At the HSE06 ΔSCF on r2SCAN geometries level, antisite Cd on the Te sublattice in zinc-blende cadmium telluride (F-43m, No. 216) (charge +2, atom: Te with 4 Cd at 2.77 to 2.88 Å, 4.7 Å from the defect) (remark: such values missed their lab check, which had only other elements) shows a change in tellurium 3d binding energy from its perfect-crystal value of 0.58 eV.